When tetragonal MgCdIn2Cl6 [P4mm, #99] is calculated with r²SCAN+rVV10, the mean Bader effective charge QB of Mg is 1.75 e, the mean Bader effective charge QB of Cd is 1.25 e, the mean Bader effective charge QB of In is 0.83 e and the mean Bader effective charge QB of Cl is -0.78 e.
We ran r²SCAN+U on monoclinic AgVO(AsO4) [C2/c, #15] and found that its elastic stiffness constant C44 is 32.3 GPa, its elastic stiffness constant C55 is 85.5 GPa, its elastic stiffness constant C66 is 39.9 GPa, its elastic stiffness constant C15 is 25.9 GPa, its elastic stiffness constant C25 is 13.0 GPa and its elastic stiffness constant C35 is -26.8 GPa.
We ran r²SCAN+rVV10 on monoclinic C14H13IN2O5 [Cc, #9] and found that its formation enthalpy is -0.23 eV/atom.
When SrNi5Sb2 [Immm] is calculated with r²SCAN, the color coordinate L* is 76, the CIELAB a* (+ red, − green) is 4, the CIE b* is 10 and the C* value in CIELAB color space is 11.
We ran r²SCAN on alpha-niobium oxyphosphate and found that its mean atoms-in-molecules (AIM) basin volume for Nb is 9.3 Å3, its mean atoms-in-molecules (AIM) basin volume for P is 2.6 Å3 and its mean atoms-in-molecules (AIM) basin volume for O is 14.5 Å3.
We ran r²SCAN on AgCu3Cr8Se16 [R3m] and found that its computed band gap Eg is 0.00 eV.
We ran r²SCAN on Y3Co3Ni [Cmcm] and found that its zz component of the Ni electric-field-gradient tensor in its principal axis system is -6.96 ×10²¹ V/m², its Ni quadrupolar asymmetry parameter ηQ is 0.54, its magnitude of e²qQ/h at the Ni site is 27.3 MHz and its highest zero-field quadrupole resonance frequency of the Ni nuclei is 14.3 MHz.
We ran r²SCAN+rVV10 on Cs2Ag2PaTe4 [C2/m] and found that its normalized first moment of the occupied Pa 5f projected density of states about the VBM is -0.65 eV, its 5s orbital population per Te atom (occupied states) is 1.7, its normalized first moment of the occupied Te 5s projected density of states about the VBM is -11.12 eV, its 5p orbital population per Te atom (occupied states) is 4.7 and its normalized first moment of the occupied Te 5p projected density of states about the VBM is -2.49 eV.
We ran r²SCAN+U on rutile cobalt(II) fluoride and found that its net magnetization is 0.00 μ_B/atom.
When BaInF5 [Immm] is calculated with r²SCAN, the computed band gap Eg is 5.94 eV.
We ran r²SCAN on tetragonal NiAl14 [P42/mnm, #136] and found that its nickel 3d density of states at the Fermi energy per eV per nickel atom is 0.54 and its aluminum 3p density of states at the Fermi energy per eV per aluminum atom is 0.25.
When ScO2 [C2/m] is calculated with r²SCAN, the B/G ratio is 2.01, the speed of sound (longitudinal) is 8.87 km s⁻¹, the transverse speed of sound is 4.85 km s⁻¹, the Debye sound velocity vD is 5.41 km s⁻¹, the Debye temperature (ΘD) is 734 K and the minimum lattice thermal conductivity is 2.1 W/(m·K).
When tetragonal Mg2NbIn4 [I4/mmm, #139] is calculated with r²SCAN, the product of resistivity and electron mean free path along the least favourable axis is 17.8 ×10⁻¹⁶ Ω m².
When tetragonal Ba2MnNbO6 [I4/mmm, #139] is calculated with HSE06, the computed band gap Eg is 2.46 eV.
We ran r²SCAN on rhombohedral La2Pd6Ga [R-3m, #166] and found that its formation enthalpy is -0.87 eV/atom.
We ran r²SCAN+rVV10 on monoclinic CaLa2Se4 [P2/m, #10] and found that its average electron effective mass is 0.51 m₀.
When orthorhombic Cu5Ag [Cmmm, #65] is calculated with r²SCAN, the mean atoms-in-molecules (AIM) basin volume for Cu is 11.8 Å3 and the mean atoms-in-molecules (AIM) basin volume for Ag is 15.5 Å3.
We ran r²SCAN on tetragonal MgIr2Al2 [P4/mbm, #127] and found that its density of electronic states at εF is 0.25 per eV per atom.
We ran r²SCAN on monoclinic YFeAl11 [C2/m, #12] and found that its bulk elastic modulus is 90 GPa.
When orthorhombic Y2CuZn3 [Pmm2, #25] is calculated with r²SCAN, the elastic stiffness constant C44 is 38.3 GPa, the elastic stiffness constant C55 is 34.2 GPa and the elastic stiffness constant C66 is 35.9 GPa.
We ran r²SCAN+U on AgNi2F6 [P-1] and found that its atomic volume is 12.7 Å^3/atom.
We ran r²SCAN on tetragonal Ba2RhPd3Ge4 [P-4m2, #115] and found that its color coordinate L* is 79, its CIELAB a* (+ red, − green) is -2, its CIE b* is 13 and its C* value in CIELAB color space is 14.
When monoclinic Ca4Ir2Zn3 [C2/m, #12] is calculated with r²SCAN, the real part of the relative permittivity at 633 nm is -3.2 and the imaginary relative permittivity (2nk) at 633 nm is 12.
When rhombohedral NaAgSn2I6 [R3, #146] is calculated with r²SCAN+rVV10, the energy above the hull (EAH) is 35 meV atom⁻¹, the cohesive energy is 2.62 eV/atom, the density is 4.99 g/cm^3 and the heat of formation with spin-orbit effects included is -0.608 eV/atom.